| formula | space group | functional | calculated bandgap [eV] |
|---|---|---|---|
| MoAu2 | Fd-3m | LDA | 0.00 |